formula	symmetry	functional	theoretical density [g cm⁻³]	cohesive energy of the solid [eV atom⁻¹]	Fermi-level density of states [per eV per atom]
Ni2Pd4AlSi5	Pmc21	r²SCAN	7.05	4.92	0.25